Simulation summary

* cubic AgSrBaAs (F-43m): DFT (PBEsol) Poisson's ratio (Hill average) 0.246, longitudinal speed of sound in a polycrystal 3.496 km/s, transverse speed of sound in a polycrystal 2.029 km/s, elastic Debye temperature 218.3 K